First-principles data

Crystal & Symmetry & lab value & Method & Result \\
\hline
rhombohedral Al$_{3}$CoO$_{6}$ & R3 & - & HSE & computed least direct gap 4.82 eV \\
cubic SrCsCl$_{3}$ & Pm$\bar{3}$m & - & HSE & computed least direct gap 6.60 eV \\
hexagonal NaCl & P6$_{3}$/mmc & NaCl (Fm-3m): band gap 8.75 eV & HSE & computed least direct gap 6.13 eV \\
YMoO3 & Pnma & - & HSE & computed least direct gap 2.70 eV; density 6.40 g/cm³ \\
orthorhombic Bi$_{2}$O$_{2}$S & Pnnm & - & HSE & computed least direct gap 2.04 eV \\
orthorhombic InBa$_{4}$SbO$_{8}$ & Cmmm & - & HSE & computed least direct gap 4.28 eV; computed band gap with spin-orbit coupling 4.19 eV \\
orthorhombic MgLi$_{2}$Br$_{4}$ & Cmmm & - & HSE & computed least direct gap 5.84 eV \\
orthorhombic PbS$_{3}$ & Aea2 & - & HSE & computed least direct gap 2.13 eV; computed band gap with spin-orbit coupling 1.26 eV \\